When an O atom (bonded to 3 In and 1 Zn; 3.28 Å from the defect) at interstitial H (charge +1; as a hydroxyl; nearest metals Zn at 2.5 Å, In at 2.6 Å, In at 2.6 Å, In at 2.7 Å and Ga at 2.9 Å) in underdense amorphous InGaZnO$_4$ of density 5.53 g/cm³ is calculated with DFT (r2SCAN) (remark: such values missed their lab check; a learned potential made the glass), the nuclear quadrupole coupling constant C_Q of ¹⁷O is 3.66 MHz and the EFG asymmetry parameter η is 0.30.